Calculated properties

LC-ωPBE predicts that Au₂TlNaI₄ [I222] has a volume per atom of 38.1 Å³ per atom. PET-OMat-S (machine-learned potential) predicts that VBiBa₂N₄ [P4mm] (at 4 gigapascals) has a volume per atom of 17.7 Å³ per atom.